Simulation summary

| crystal | case | method | remark | ΔE_B(Si 2p) referenced to the mean E_B inside the Si without the defect [eV] |
|---|---|---|---|---|
| SiO2/Si(111) interface | Si atom (bonded to 4 Si at 2.36 to 2.43 Å; 2.6 Å from the defect's centre; 1.5 Å into the Si from the interface) at interstitial H (charge -1; 0.5 Å into the amorphous SiO2 from the interface) in a stack | r²SCAN ΔSCF on HSE06 geometries | atoms' shifts narrowly missed their lab check; one small model of the interface; the frozen core made Si's shifts 12% too large in test molecules | -0.97 |